* m-HfO2, nearest-neighbor H_i–Zr_Hf pair, charge -1, atom: Zr with 1 H at 1.98 Å and 7 O at 2.07 to 2.35 Å, part of the defect: r²SCAN ΔSCF (remark: such values missed their lab check, which had only other elements) initial-state component of the Zr 3d XPS chemical shift, referenced to zirconium substituting for hafnium in the 0 charge state -0.44 eV